Calculated properties

4H-silicon carbide in P6_3mc, No. 186, Ru_Si center, 4H polytype, hexagonal (h) Si site, neutral, 1e20 defects/cm³, averaged over directions / r2SCAN + T-matrix and Boltzmann transport (remark: this method missed its lab check) / LTC at 300 K with a 20 nm boundary MFP: 25.7 W/mK / LTC at 300 K with a 100 nm boundary MFP: 55.2 W/mK / LTC at 300 K with a 1000 nm boundary MFP: 90.9 W/mK